DFT results

FePdCu (P2_1/m) | DFT-r2SCAN | PDOS(E_F) of iron 3d orbitals per eV per atom of Fe 0.56 | PDOS(E_F) of palladium 4d orbitals per eV per atom of Pd 0.23 | PDOS(E_F) of copper 3d orbitals per eV per atom of Cu 0.090